DFT results

Ti6Ir5 (space group Cmmm), neutral Ir vacancy (site 1 of 3), 33-atom cell by r²SCAN -> mean outward shift of the defect site's first shell of neighbours -0.076 Å, largest shift of a host atom 0.128 Å
orthorhombic In2VO5 (space group Cmcm), (001) slab, t_film = 10.3 Å by MVS -> electron affinity 4.27 eV
InGa4As4Sb (space group Cm), neutral Ga vacancy (site 3 of 4), 30-atom cell, from the pure elements by GGA-PBEsol -> formation energy 2.94 eV
rock-salt titanium monocarbide, titanium-site niobium (Nb_Ti), 1-in-27 replacement by HSE -> density of states within about 0.4 eV of the Fermi level 0.105 states/eV per atom
IrCo (space group P-3m1), (10-10) surface, 6.9 Å film by r²SCAN (remark: doubtful: it includes the strain energy of another functional's geometry) -> surface energy 2.31 J/m²
tetragonal MgY2Rh (space group P4/mmm), magnesium-site copper (Cu_Mg), 1-in-8 replacement by GGA-PBEsol -> density of states within about 0.4 eV of the Fermi level 0.773 states/eV per atom
orthorhombic Cu2SiO3 (space group Cmc21), (110) slab, t_film = 14.0 Å by r²SCAN -> computed smallest direct gap 1.309 eV
TaWS3Te (space group P1) by LDA -> density of states within about 0.4 eV of the Fermi level 0.462 states/eV per atom
tetragonal Mg2AgAlS4 (space group I-42m), (100) slab, t_film = 14.2 Å by MACE-MPA-0 (machine-learned potential) -> surface energy 0.83 J/m²
CaTiF6 (space group Fm-3m), Cl substituting for F, 1 in 24 by r²SCAN -> substitution energy 2.64 eV
tetragonal SrCa2Zn3 (space group P4/mmm) by optB88-vdW -> density of states within about 0.2 eV of the Fermi level 0.723 states/eV per atom
monoclinic Mg2ZrO4 (space group C2/m) by HSE -> computed band gap 5.60 eV
rhombohedral RuCo2PtAl4 (space group R-3m) by GGA-PBEsol -> density of states within about 0.2 eV of the Fermi level 0.459 states/eV per atom, shear modulus (Hill average) 95.61 GPa, Young's modulus (Hill average) 247.8 GPa, elastic constant C11 347.1 GPa, elastic constant C12 141.4 GPa, elastic constant C13 119.5 GPa
triclinic In2Cu2Hf3Se8 (space group P-1) by GGA-PBEsol -> computed widest gap near the Fermi level 0.407 eV, computed gap between filled and empty levels 0.407 eV
tetragonal ThOPo (space group P4/nmm), nanosheet, thickness of 2 layers by r2SCAN+D3(BJ) -> mean electron effective mass 0.30 electron masses
tetragonal La3In4Ge (space group I4/mcm) by r2SCAN+SOC -> density of states within about 0.4 eV of the Fermi level 0.614 states/eV per atom